Computed values

[rev-vdW-DF2] MoBr3 adsorbate on the silicon-terminated (112) face of tetragonal-phase MoSi2: shortest bond from adsorbate Mo to surface Si = 2.46 Å, shortest bond from adsorbate Mo to surface Mo = 3.18 Å, shortest bond from adsorbate Br to surface Si = 2.36 Å, longest Mo-Br bond length within the adsorbate = 2.82 Å